First-principles data

Q: What does r²SCAN+rVV10 give for BF3 adsorbed on hydroxylated bixbyite In2O3(111), with 3.4 bridging OH per nm² (coverage 0.56 per nm², intact)?
A: The shortest bond length between an F atom of the adsorbate and an In atom of the surface is 2.27 Å, the shortest bond length between an B atom of the adsorbate and an O atom of the surface is 1.46 Å and the maximum change in B–F bond length upon adsorption is 0.177 Å.